DFT results

* La2GeSi2 in C2/m: HSE06 hybrid DFT theoretical energy band gap 0.00 eV
* RbLuP2O7 in P21/c: HSE06 hybrid DFT theoretical energy band gap 6.89 eV
* monoclinic Zr2MnK2Se6 in C2/m, monoclinic: HSE06 hybrid DFT theoretical energy band gap 1.78 eV
* hexagonal AlHf4GeC2 in P-6m2, hexagonal: r2SCAN meta-GGA theoretical energy band gap 0.00 eV
* tetragonal FeLaBC in P4/nmm, tetragonal: r2SCAN meta-GGA theoretical energy band gap 0.00 eV
* triclinic TcHg2BaF8 in P-1, triclinic: HSE06 hybrid DFT theoretical energy band gap 4.13 eV
* monoclinic C10H8Br4N2Pt in Pc, monoclinic: r2SCAN+rVV10 theoretical energy band gap 2.19 eV
* rhombohedral SnMnLi2Cl6 in R3, rhombohedral: HSE06 hybrid DFT theoretical energy band gap 4.24 eV
* hexagonal Cr6MgP4 in P-6m2, hexagonal: r2SCAN meta-GGA theoretical energy band gap 0.00 eV
* monoclinic NiMnP6 in C2/m, monoclinic: HSE06 hybrid DFT theoretical energy band gap 0.00 eV
* orthorhombic PdNiLa2Ge4 in Amm2, orthorhombic: r2SCAN meta-GGA theoretical energy band gap 0.00 eV
* cubic AuCa2As in Fm-3m, cubic: HSE06 hybrid DFT theoretical energy band gap 0.38 eV
* LiAg2PaS4 in P2/m: HSE06 hybrid DFT theoretical energy band gap 1.55 eV
* tetragonal Cu2GdLaO2Se2 in P4mm, tetragonal: HSE06 hybrid DFT theoretical energy band gap 2.43 eV
* cubic Bi2La2O7 in Fd-3m, cubic: HSE06 hybrid DFT theoretical energy band gap 0.00 eV
* monoclinic IrY4Te2Se in P2/m, monoclinic: HSE06 hybrid DFT theoretical energy band gap 0.00 eV
* Cu3GaTe4 in Pmn21: HSE06 hybrid DFT theoretical energy band gap 0.00 eV
* monoclinic AcSO4F in C2/m, monoclinic: HSE06 hybrid DFT theoretical energy band gap 7.54 eV
* monoclinic EuNaBO3 in C2/m, monoclinic: HSE06 hybrid DFT theoretical energy band gap 2.30 eV
* ScAm2NbO6 in P21/c: HSE06 hybrid DFT theoretical energy band gap 0.87 eV
* monoclinic cesium ozonide in P21/c, monoclinic: HSE06 hybrid DFT theoretical energy band gap 3.25 eV
* monoclinic ZrPu2Li3S6 in C2/m, monoclinic: HSE06 hybrid DFT theoretical energy band gap 0.00 eV
* Cd2BeO3 in Cmc21: HSE06 hybrid DFT theoretical energy band gap 2.15 eV
* rhombohedral LuCeSe2 in R-3m, rhombohedral: r2SCAN meta-GGA theoretical energy band gap 0.00 eV
* Ba2GaGe in P21/m: r2SCAN meta-GGA theoretical energy band gap 0.00 eV
* rhombohedral PtCs4As2 in R-3m, rhombohedral: HSE06 hybrid DFT theoretical energy band gap 0.94 eV
* Ca3Mn(SO4)2(OH)6·3H2O in P63/mmc: HSE06 hybrid DFT theoretical energy band gap 4.63 eV
* tetragonal Ni4La2SbAs3 in P-4m2, tetragonal: HSE06 hybrid DFT theoretical energy band gap 0.00 eV
* Pr3Au3Sb4 in I-43d: r2SCAN+rVV10 (remark: 4f levels left out) theoretical energy band gap 0.69 eV
* triclinic copper(II) hexafluorotitanate in P-1, triclinic: r2SCAN+U theoretical energy band gap 2.88 eV
* monoclinic Rh2Ni2ZrHf2As4 in Pm, monoclinic: HSE06 hybrid DFT theoretical energy band gap 0.00 eV
* orthorhombic K3RbBr4 in Cmmm, orthorhombic: HSE06 hybrid DFT theoretical energy band gap 5.62 eV